First-principles data

formula & case & functional & remark & σ$_{ion}$ (total, electron impact, 8 eV) [Å²] & σ$_{ion}$ (total, electron impact, 10 eV) [Å²] & σ$_{ion}$ (total, electron impact, 12 eV) [Å²] & σ$_{ion}$ (total, electron impact, 15 eV) [Å²] & σ$_{ion}$ (total, electron impact, 20 eV) [Å²] & σ$_{ion}$ (total, electron impact, 30 eV) [Å²] \\
\hline
gaseous CoCp2 & name: bis(cyclopentadienyl)cobalt & binary-encounter-Bethe (BEB) theory on Hartree-Fock orbitals with an ωB97M-V threshold & not checked against measurements; its ionization threshold is unsure; Hartree-Fock's electronic state may differ from DFT's; a ground state's spin is unsure & 0.354 & 1.12 & 2.45 & 4.42 & 8.84 & 15.9 \\
gaseous Ta(NEt2)2 & name: bis(diethylamido)tantalum & binary-encounter-Bethe (BEB) theory on Hartree-Fock orbitals with an ωB97M-V threshold & not checked against measurements; Hartree-Fock's electronic state may differ from DFT's & 0.958 & 2.18 & 3.60 & 6.34 & 12.8 & 22.3 \\
gaseous Zn(NMe2) & name: (dimethylamido)zinc & binary-encounter-Bethe (BEB) theory on Hartree-Fock orbitals with an ωB97M-V threshold & not checked against measurements & 0.0787 & 0.653 & 1.29 & 2.38 & 4.59 & 7.79 \\
gaseous InMe(NMe2) & name: (dimethylamido)(methyl)indium & binary-encounter-Bethe (BEB) theory on Hartree-Fock orbitals with an ωB97M-V threshold & not checked against measurements & 0.135 & 0.700 & 1.49 & 2.88 & 6.09 & 10.6 \\
gaseous ScS & name: scandium monosulfide & binary-encounter-Bethe (BEB) theory on Hartree-Fock orbitals with an ωB97M-V threshold & not checked against measurements; Hartree-Fock's electronic state may differ from DFT's & 0.426 & 1.48 & 3.12 & 5.09 & 7.21 & 9.22 \\
gaseous ZnMe(NiPr2) & name: (diisopropylamido)(methyl)zinc & binary-encounter-Bethe (BEB) theory on Hartree-Fock orbitals with an ωB97M-V threshold & not checked against measurements & 0.155 & 0.600 & 1.19 & 3.03 & 8.11 & 15.7 \\
gaseous Ge(SiH3) & name: (silyl)germanium & binary-encounter-Bethe (BEB) theory on Hartree-Fock orbitals with an ωB97M-V threshold & not checked against measurements & 0.0992 & 0.871 & 1.81 & 3.28 & 5.51 & 8.08 \\
gaseous Fe(CO)3(OH2) & name: aquatricarbonyliron & binary-encounter-Bethe (BEB) theory on Hartree-Fock orbitals with an ωB97M-V threshold & not checked against measurements; Hartree-Fock's electronic state may differ from DFT's & 0.221 & 0.668 & 1.10 & 1.71 & 3.42 & 7.28 \\
gaseous Fe(CO)3(NH3) & name: amminetricarbonyliron & binary-encounter-Bethe (BEB) theory on Hartree-Fock orbitals with an ωB97M-V threshold & not checked against measurements; Hartree-Fock's electronic state may differ from DFT's & 0.285 & 0.846 & 1.33 & 2.00 & 3.91 & 8.09 \\
gaseous Ti(OiPr)2 & name: diisopropoxotitanium & binary-encounter-Bethe (BEB) theory on Hartree-Fock orbitals with an ωB97M-V threshold & not checked against measurements; Hartree-Fock's electronic state may differ from DFT's & 0.251 & 0.540 & 0.971 & 2.67 & 7.31 & 14.4 \\
gaseous WCpH2 & name: (cyclopentadienyl)dihydridotungsten & binary-encounter-Bethe (BEB) theory on Hartree-Fock orbitals with an ωB97M-V threshold & not checked against measurements; Hartree-Fock's electronic state may differ from DFT's; a ground state's spin is unsure & 0.0727 & 0.400 & 1.49 & 3.57 & 7.08 & 12.0 \\
gaseous SnH2(NHMe2) & name: (dimethylamine)dihydridotin & binary-encounter-Bethe (BEB) theory on Hartree-Fock orbitals with an ωB97M-V threshold & not checked against measurements & 0.190 & 1.12 & 2.22 & 3.84 & 6.67 & 10.5 \\
gaseous Te(vinyl)2 & name: divinyltellurium & binary-encounter-Bethe (BEB) theory on Hartree-Fock orbitals with an ωB97M-V threshold & not checked against measurements & 0.0849 & 0.811 & 1.83 & 3.90 & 7.03 & 11.4 \\
gaseous Ru(PF3)2 & name: bis(trifluorophosphine)ruthenium & binary-encounter-Bethe (BEB) theory on Hartree-Fock orbitals with an ωB97M-V threshold & not checked against measurements; Hartree-Fock's electronic state may differ from DFT's; a ground state's spin is unsure & 0.0256 & 0.212 & 0.713 & 1.74 & 3.64 & 8.10 \\
gaseous ReI4 & name: rhenium tetraiodide & binary-encounter-Bethe (BEB) theory on Hartree-Fock orbitals with an ωB97M-V threshold & not checked against measurements; its ionization threshold is unsure; Hartree-Fock's electronic state may differ from DFT's & 0.0172 & 0.342 & 2.21 & 6.70 & 13.1 & 20.1 \\
gaseous In(allyl)Me & name: (allyl)(methyl)indium & binary-encounter-Bethe (BEB) theory on Hartree-Fock orbitals with an ωB97M-V threshold & not checked against measurements & 0.268 & 0.995 & 1.87 & 3.40 & 6.59 & 10.9 \\
gaseous Mo(CO)3(PH3) & name: tricarbonyl(phosphine)molybdenum & binary-encounter-Bethe (BEB) theory on Hartree-Fock orbitals with an ωB97M-V threshold & not checked against measurements; Hartree-Fock's electronic state may differ from DFT's & 0.0769 & 1.03 & 2.06 & 3.55 & 6.91 & 12.4 \\
gaseous LaCp3 & name: tris(cyclopentadienyl)lanthanum & binary-encounter-Bethe (BEB) theory on Hartree-Fock orbitals with an ωB97M-V threshold & not checked against measurements; its ionization threshold is unsure; Hartree-Fock's electronic state may differ from DFT's & 0.0785 & 1.83 & 4.28 & 7.89 & 15.4 & 26.5 \\
gaseous Ru(allyl)(CO)3 & name: (allyl)tricarbonylruthenium & binary-encounter-Bethe (BEB) theory on Hartree-Fock orbitals with an ωB97M-V threshold & not checked against measurements; Hartree-Fock's electronic state may differ from DFT's & 0.0735 & 0.352 & 1.07 & 2.55 & 5.77 & 11.9 \\
gaseous GaMe(OMe) & name: methoxo(methyl)gallium & binary-encounter-Bethe (BEB) theory on Hartree-Fock orbitals with an ωB97M-V threshold & not checked against measurements & 0.0504 & 0.330 & 0.662 & 1.56 & 3.72 & 6.88 \\
gaseous InMe(OEt) & name: ethoxo(methyl)indium & binary-encounter-Bethe (BEB) theory on Hartree-Fock orbitals with an ωB97M-V threshold & not checked against measurements & 0.0830 & 0.394 & 0.922 & 2.13 & 5.07 & 9.28 \\
gaseous Ni(PF3) & name: (trifluorophosphine)nickel & binary-encounter-Bethe (BEB) theory on Hartree-Fock orbitals with an ωB97M-V threshold & not checked against measurements; its ionization threshold is unsure; Hartree-Fock's electronic state may differ from DFT's & 0.0217 & 0.170 & 0.522 & 1.09 & 2.12 & 4.54 \\
gaseous PhNHMe & name: N-methylaniline & binary-encounter-Bethe (BEB) theory on Hartree-Fock orbitals with an ωB97M-V threshold & not checked against measurements & 0.0993 & 0.768 & 1.62 & 3.18 & 6.60 & 12.0 \\
gaseous Hf(MeCp) & name: (methylcyclopentadienyl)hafnium & binary-encounter-Bethe (BEB) theory on Hartree-Fock orbitals with an ωB97M-V threshold & not checked against measurements; its ionization threshold is unsure; Hartree-Fock's electronic state may differ from DFT's & 1.42 & 3.04 & 4.81 & 6.93 & 10.6 & 15.5 \\